DFT results

Task: estimate the transition-state theory on r2SCAN+rVV10 result for the reaction MoO2Cl2 → MoO2Cl2* (between the inhibitors) at a full inhibitor layer of CF3C2H4SH (bound by CF3C2H4SH → C3H4SF3* + ½ H2; 5.9 per nm²) on bare Mo(110) slab (1.54 nm² periodic slab, gas held at 10 Pa) (remark: not checked against measurements; from a constrained structure, not a true saddle; other bonds change too; the inhibitors move aside, over an unknown barrier; the top may be a constrained point on the way into the layer; with estimated vibrations).
Answer: log10 of the site-normalized net reaction rate in s⁻¹ at 250 °C, with competing channels neglected -27.5, log10 of the site-normalized net reaction rate in s⁻¹ at 400 °C, with competing channels neglected -21.5 and log10 of the site-normalized net reaction rate in s⁻¹ at 550 °C, with competing channels neglected -17.6

Task: estimate the ωB97M-V//r2SCAN+rVV10 result for the reaction MoO2Cl2 → MoO2Cl* + Cl* at a full inhibitor layer of (dimethylamino)trimethylsilane (bound by SiMe3(NMe2) + H* → SiC3H9* + C2H7N; 3.1 per nm²) on hydroxylated monoclinic HfO<sub>2</sub>(-111) surface with 2.3 terminal and 2.3 bridging OH groups per nm² (slab cell with a surface area of 1.31 nm²) (remark: not checked against measurements; in the adsorbed product the ligand only bridges to the surface).
Answer: reaction energy from the separated reactants to the adsorbed products -0.92 eV

Task: estimate the transition-state theory on optB88-vdW//r2SCAN+rVV10 result for the reaction Ta(NtBu)(NMe2)3 → Ta(NtBu)(NMe2)2* + NMe2* (Ta(NtBu)(NMe2)3 = (tert-butylimido)tris(dimethylamido)tantalum) at a full inhibitor layer of butanethiol (bound by BuSH → C4H9S* + ½ H2; 6.1 per nm²) on bare Cu(111) slab (1.48 nm² periodic slab, gas held at 10 Pa) (remark: not checked against measurements; a higher saddle may lie on the way; a product has no bond to the surface, and might desorb; a surface atom is drawn up, over an unknown barrier; from a constrained structure, not a true saddle; includes a rearrangement of the surface; with estimated vibrations).
Answer: log10 of the reverse rate constant in s⁻¹ at 250 °C 6.6

Task: estimate the transition-state theory on HSE06-D3(BJ)//r2SCAN+rVV10 result for the reaction O-H* + Ru(tmm)(CO)3 → O-Ru(CO)3(tmm·H)* (Ru(tmm)(CO)3 = tricarbonyl(trimethylenemethane)ruthenium) at a full inhibitor layer of (dimethylamino)trimethylsilane (bound by SiMe3(NMe2) + H* → SiC3H9* + C2H7N; 2.5 per nm²) on α-cristobalite SiO2(101) with 4.9 single silanols per nm² (1.63 nm² cell, gas at 10 Pa) (remark: not checked against measurements; from a constrained structure, not a true saddle; the product can fall back, so it assumes a further step that takes 1 s; with estimated vibrations).
Answer: log10 of the site-normalized net reaction rate in s⁻¹ at 150 °C, with competing channels neglected -27.0, log10 of the site-normalized net reaction rate in s⁻¹ at 250 °C, with competing channels neglected -24.5 and log10 of the site-normalized net reaction rate in s⁻¹ at 350 °C, with competing channels neglected -22.8

Q: What does transition-state theory on r2SCAN+rVV10 give for the reaction [C4H9S]* + Ru(EtCp)(NC4H4) → EtCp* + [C4H9S]Ru(NC4H4) (Ru(EtCp)(NC4H4) = (ethylcyclopentadienyl)(pyrrolyl)ruthenium) at a full inhibitor layer of butanethiol (bound by BuSH → C4H9S* + ½ H2; 5.6 per nm²), less one molecule per cell, on pristine TiN(100) (1.78 nm² periodic slab, gas held at 10 Pa) (remark: not checked against measurements; from a constrained structure, not a true saddle; its electronic state is in doubt; the reference layer relaxed to a lower form; with estimated vibrations)?
A: The log10 of the first-order pre-exponential factor for reaction of the adsorbed species in s⁻¹ at 250 °C is 13.1 and the log10[k(250 °C)/s⁻¹] for the adsorbed precursor state reacting is -30.4.

Task: estimate the transition-state theory on rev-vdW-DF2//r2SCAN+rVV10 result for the reaction [C6H6N]* + MoCl5 → Cl* + [C6H6N]MoCl4* at a full inhibitor layer of aniline (bound by aniline → C6H6N* + ½ H2; 3.3 per nm²) on bare Ru(10-10) slab (0.92 nm² periodic slab, gas held at 10 Pa) (remark: not checked against measurements; each molecule is taken to wait as the bound ion; its electronic state is in doubt; r2SCAN+rVV10's magnetism here may be an artefact; the adsorbed precursor is ionized, so this holds only at about one per cell; with estimated vibrations).
Answer: Arrhenius activation energy for reaction from the adsorbed state (400 °C) 0.72 eV, log10[k(400 °C)/s⁻¹] for the adsorbed precursor state reacting 5.6 and log10(r<sub>fwd</sub> / s⁻¹) per site at 400 °C, reverse reaction neglected 3.8

Task: estimate the transition-state theory on rev-vdW-DF2//r2SCAN+rVV10 result for the reaction [C4H9S]* + Ru(EtCp)2 → EtCp* + [C4H9S]Ru(EtCp) (Ru(EtCp)2 = bis(ethylcyclopentadienyl)ruthenium) at a full inhibitor layer of butanethiol (bound by BuSH → C4H9S* + ½ H2; 5.3 per nm²), less one molecule per cell, on 0.50 ML O/W(110) in the (2×1) phase (3-fold hollow sites) (1.70 nm² periodic slab, gas held at 10 Pa) (remark: not checked against measurements; a lower path may exist; from a constrained structure, not a true saddle; the final products' energy is unknown; the reference layer relaxed to a lower form; with estimated vibrations).
Answer: log10 of the site-normalized net reaction rate in s⁻¹ at 150 °C, with competing channels neglected -51.6, log10 of the site-normalized net reaction rate in s⁻¹ at 250 °C, with competing channels neglected -41.9 and log10 of the site-normalized net reaction rate in s⁻¹ at 350 °C, with competing channels neglected -35.3